DFT results

Task: estimate the DFT-r2SCAN result for Al2Ga2Ce [#139].
Answer: Ce local moment 1.04 μ_B
In experiments on it, the ordered moment is 1.2 μB (for Ce).

Task: estimate the DFT-HSE06 result for Ni4TiZr2Sb4 [#121].
Answer: theoretical band-gap energy 0.7 eV

Q: What does DFT-r2SCAN give for LaRhAl11 [C2/m]?
A: The mean atomic volume is 17 Å^3/atom.

Q: What does DFT-r2SCAN give for CuPt2Fe [#47]?
A: The average QTAIM charge of Fe is 0.90 e, the average QTAIM charge of Pt is -0.62 e and the average QTAIM charge of Cu is 0.34 e.

Q: What does DFT-r2SCAN give for Ti3Cu2Zn3 [Immm]?
A: The second-order elastic constant C44 is 75.6 GPa, the second-order elastic constant C55 is 108 GPa and the second-order elastic constant C66 is 83.9 GPa.

Task: estimate the DFT-r2SCAN result for CsAgC2 [P42/mmc].
Answer: V_zz at the Cs nucleus -0.46 ×10²¹ V/m², (V_xx − V_yy)/V_zz at the Cs site 0.00, modulus of the cesium nuclear quadrupole coupling e²Qq/h 0.038 MHz, highest ν_NQR(Cs) 0.008 MHz, V_zz at the Ag nucleus -39.7 ×10²¹ V/m² and (V_xx − V_yy)/V_zz at the Ag site 0.06

Q: What does r²SCAN+U+rVV10 give for CsTl2TiI6 [P1]?
A: The mean atomic volume is 44 Å^3/atom.

Q: What does DFT-r2SCAN give for AlNbY [#129]?
A: The average volume of yttrium atoms by Bader partitioning is 18.2 Å3, the average volume of niobium atoms by Bader partitioning is 21.4 Å3 and the average volume of aluminum atoms by Bader partitioning is 28.6 Å3.